Simulation summary

When a neutral Sc vacancy (next to 3 Ga and 4 Si) in Sc4Ga3Si in Pmm2 (32-atom cell, from the pure elements) is calculated with PBEsol, the energy of formation is 3.65 eV.

We ran SevenNet-l3i5 (machine-learned potential) on a neutral tantalum antisite on the molybdenum site (next to 4 Mo and 4 Ta) in Ta-Mo compound Ta₅Mo₃ in Pmm2 (supercell of 32 atoms, under molybdenum-rich conditions) and found that its energy of formation is 0.18 eV.

We ran r2SCAN on neutral interstitial aluminum in Ga₆AlP₃As₄ in Cm (42-atom cell, chemical potentials of the pure elements) (remark: doubtful: a label or description may not fit the structure that was computed) and found that its energy of formation is 3.35 eV.

When the neutral zirconium vacancy (site 3 of 3) in Hf₃Zr₃C₂N₄ in P3m1 (36-atom cell, chemical potentials of the pure elements) is calculated with PET-OMAD-S (machine-learned potential), the energy of formation is 5.37 eV.

We ran optB88-vdW on the neutral cadmium vacancy in CsLiCdO₂ (cesium lithium cadmium oxide) in C2/m (30-atom cell, chemical potentials of the pure elements) (remark: doubtful: it includes the strain energy of another functional's geometry) and found that its energy of formation is 3.81 eV.

When the neutral sulfur vacancy in Hf₃Sn₂S₂Se₈ in P3̄m1 (45-atom cell, chemical potentials of the pure elements) is calculated with PET-OMat-S+D3(BJ) (machine-learned potential), the energy of formation is 1.58 eV.

When a neutral selenium antisite on the tellurium site (site 1 of 4) in Mo₂VSe₂Te₄ in P3m1 (36-atom cell, chemical potentials of the pure elements) is calculated with rVV10, the energy of formation is -0.63 eV.

We ran r²SCAN+D3(BJ) on the neutral indium vacancy (site 4 of 8) in In₈Te₃Se₄S in P3m1 (48-atom cell, chemical potentials of the pure elements) and found that its energy of formation is 3.15 eV.

We ran PBEsol on a neutral copper antisite on the titanium site in HfTiCu₂Ge₄ (hafnium titanium copper germanide) in P4mm (32-atom cell, chemical potentials of the pure elements) and found that its energy of formation is 3.03 eV.

When the neutral iridium vacancy in Sc-Ir-Pt compound Sc₄Ir₂Pt in R3̄m (28-atom cell, chemical potentials of the pure elements) is calculated with MS2 (remark: doubtful: it includes the strain energy of another functional's geometry), the energy of formation is 2.71 eV.

We ran HSE06 on the neutral oxygen vacancy (site 1 of 4) in Mg₂V₂O₇ (magnesium vanadium oxide) in C2/c (44-atom cell, chemical potentials of the pure elements) (remark: doubtful: it includes the strain energy of another functional's geometry) and found that its energy of formation is 4.92 eV.

When the neutral sulfur vacancy (6-fold site) in ikunolite (Bi₄S₃) in R3̄m (supercell of 28 atoms, under bismuth-rich conditions) is calculated with r²SCAN+D3(BJ)-ATM (remark: doubtful: it includes the strain energy of another functional's geometry), the energy of formation is 1.67 eV.